Computed values

Q: What does r2SCAN+rVV10 give for the ligand transfer F* + TiCl4 → Cl* + TiFCl3, which hands Cl to a top Li atom (originally bonded to 5 F) on (100) LiF (1.18 nm² supercell)?
A: The r(Cl–Li) for the newly formed bond, product is 2.37 Å.